Simulation summary

A slab model of the (110) surface of sodium telluride Na2Te (t ≈ 8 Å, outermost Na atoms replaced with Ag) was studied in HSE06@PBE, where its conduction band minimum below the vacuum level equals 4.83 eV. monoclinic gallium aluminum nitride Ga3AlN4 in Cm was studied in GGA-PBE, where its unit-cell parameter a equals 11.77 Å, its lattice constant b equals 3.196 Å, its c lattice constant equals 5.533 Å, its crystallographic density D_x equals 5.280 g/cm3, its mean NN distance equals 1.937 Å and its conventional unit cell angle β equals 118.0 degrees. The point defect H_i^{0} in ZnAl2O4 spinel (28-atom supercell) was studied in DFT-LDA, where its total magnetic moment per cell equals 1 μB and its largest atomic spin magnetic moment equals 0.422 μB. Within GGA-PBEsol, the point defect Mg_Si (site 1 of 7) in rhombohedral GeSi7 in R3m (1/28 substitution) (remark: doubtful) is found to have a total magnetic moment per cell of 0.124 μB and a largest atomic spin magnetic moment of 0.011 μB. Sc substituting for Hf in HfO2 in P42/nmc (25% Sc) was studied in GGA-PBEsol, where its unit-cell parameter a equals 3.550 Å, its c lattice constant equals 5.037 Å, its mean dopant-site bond length (CN = 4) equals 2.195 Å and its relative change in volume per atom equals -1.964 %. Within r²SCAN, an ultrathin sheet of Sb2S3 is found to have a VBM depth below vacuum of 5.65 eV. trigonal Al4PBi2Sb in P3m1 was studied in PET-OMAD-S (machine-learned potential), where its atomic volume equals 28.0 Å3/atom. The point defect Ni_Co (8-fold site) in monoclinic CoFe intermetallic in C2/m (doped with 12.5% nickel) was studied in GGA-PBE, where its average DOS within approximately ±0.4 eV of the Fermi level equals 0.848 states/eV per atom, its spin polarization P close to the Fermi level equals -57.37 %, its total magnetic moment per cell equals 34.17 μB and its largest atomic spin magnetic moment equals 2.707 μB.